Computed values

A silicon interstitial in monoclinic BiSbTe3 (P2/m) (alloy with an ordered atomic arrangement) was studied in r²SCAN+rVV10, where its Bader charge of the Si atom in charge state +4 equals 0.92 e and its Bader charge of the Si atom in charge state +2 equals 0.45 e. A neutral Si atom on C's site in C(111):H diamond (0.88 nm² surface cell) was studied in r²SCAN+rVV10, where its Bader charge of Si in the top atomic layer equals 2.95 e, its QTAIM charge of the Si atom in the second atomic layer equals 3.03 e, its Bader partial charge on silicon in the 3rd atomic layer equals 3.05 e, its net atomic charge of Si from Bader analysis, fourth atomic layer equals 3.07 e and its Bader charge of the Si atom (in the eighth atomic layer) equals 3.07 e.